Computed values

| compound | system | theory | remark | Eth (thermochemical, 0 K) [eV] |
|---|---|---|---|---|
| gas-phase ion-pair formation e⁻ + HfCl4(py) → HfCl4⁻ + pyridine⁺ + e⁻ | py: pyridine | r²SCAN-D4//ωB97X-D3(BJ) | not checked against measurements | 8.67 |
| gas-phase dissociative electron attachment e⁻ + SnCl(NMe2) → SnCl + NMe2⁻ | - | B2GP-PLYP-D3(BJ)//ωB97X-D3(BJ) | not checked against measurements | 2.40 |